GaN(10$\bar{1}$0) slab, initially bare, with H surface coverage of 2.0 atoms per square nanometre, 0.99 nm² slab cell by r2SCAN+rVV10 (remark: from a provisional projection) -> baseline mean ICOHP per surviving N–Ga back bond, prior to modification, surface N that goes on to bond 1 added H -7.05 eV, ⟨ICOHP⟩ of intact N–Ga backbonds, after modification, surface N with 1 added H -5.50 eV